DFT results

When Ti8Sr9GeO27 [R-3, #148] is calculated with HSE06 hybrid DFT, the calculated band gap is 3.48 eV.

When AcPd2Ge2 (actinium palladium germanide) [I4/mmm, #139] is calculated with r2SCAN meta-GGA, the calculated band gap is 0.00 eV.

We ran r²SCAN+rVV10 on TlAg6Te4 (thallium silver telluride) [I4/mmm, #139] and found that its calculated band gap is 0.00 eV.

When Hg2Cd3Cl10 [R-3m] is calculated with HSE06 hybrid DFT, the calculated band gap is 3.61 eV.

We ran r2SCAN meta-GGA on Li5O3H [P-1, #2] and found that its calculated band gap is 4.89 eV.

We ran HSE06 hybrid DFT on K2ZnO2 (potassium zinc oxide) [Ibam, #72] and found that its calculated band gap is 3.72 eV.

We ran r2SCAN meta-GGA on Cs2PtF6 [P-3m1] and found that its calculated band gap is 3.25 eV.

We ran r2SCAN meta-GGA on LiPbP3O9 [P-1] and found that its calculated band gap is 5.24 eV.

When ThClF3 [Pnma, #62] is calculated with HSE06 hybrid DFT, the calculated band gap is 6.17 eV.

We ran HSE06 hybrid DFT on PdAu2TiO6 (palladium gold titanium oxide) [C2/m, #12] and found that its calculated band gap is 1.83 eV.

We ran HSE06 hybrid DFT on PtTeS [P3m1, #156] and found that its calculated band gap is 0.00 eV.

We ran r2SCAN meta-GGA on NaScHfO4 (sodium scandium hafnium oxide) [Pmc21, #26] and found that its calculated band gap is 4.70 eV.

We ran r²SCAN+rVV10 on TlOCl [P42/nmc] and found that its calculated band gap is 0.84 eV.

When LiSr2Cu3Se4 (lithium strontium copper selenide) [Pm, #6] is calculated with HSE06 hybrid DFT, the calculated band gap is 2.05 eV.

When scandium fluoride (ScF3) [Pnma, #62] is calculated with DD-r²SCANH, the calculated band gap is 11.03 eV.

When AgCuZnCl4 (silver copper zinc chloride) [Pc, #7] is calculated with HSE06 hybrid DFT, the calculated band gap is 3.11 eV.